Computed values

Calculations on a Sn substitutional on Sb in BiSbTe₃ in P2/m, no. 10 (ordered alloy) with hybrid DFT (HSE06) yield a nearest-neighbour Sn–Te distance, charge state -1 of 3.06 Å and a Sn off-site displacement, q = -1 of 0.04 Å.